Formula  Case  Functional  Remark  Shortest bond length F-La (to the surface) [Å]  Longest bond length F-La (to the surface) [Å]  Height above the adsorbate-free surface's top heavy atom [Å]
bare hexagonal La2O3(0001)  F atom (bonded to 2 La of the surface) of reacted ClF3 (split into ClF (on La) and 2 × F (on La)), coverage 0.83 per nm²  r2SCAN+rVV10  other products may be lower  2.47  2.49  0.9